Computed values

PBEsol on HSE06 geometries predicts that Re on Mg's site in MgO in Fm-3m (charge +2, spin 3/2, about Oh symmetry, nucleus: Re with 6 O at 2.04 Å, part of the defect and with the most spin) (remark: transition-metal guests' couplings missed their lab check; the orbital term is left out, and may be large) has an anisotropic ¹⁸⁷Re hyperfine constant b (A∥ = a + 2b) of 0.00 MHz.